Simulation summary

Calculations on adsorption system of O2 on hydroxylated In2O3(111) (bixbyite), 3.4 bridging OH nm^-2 (undissociated, 0.56 molecules/nm²) with r²SCAN+rVV10 yield a shortest non-bonded adsorbate O to surface In distance of 2.93 Å and a largest Δd(O-O) on adsorption of 0.003 Å.